Computed values

When a (001)-oriented Ag2GeMo2S3 surface [Pm, No. 6] is calculated with r2SCAN+rVV10, the specific surface energy is 0.8 J/m^2.

We ran PBEsol on NiAl2O4 (nickel aluminum oxide) [P4_122, No. 91] and found that its calculated energy band gap is 1.4 eV. Measurements on NiAl2O4 (spinel, Fd-3m) find an optical gap of 3.34 eV (ceramic, 298 K, UV-Vis absorption).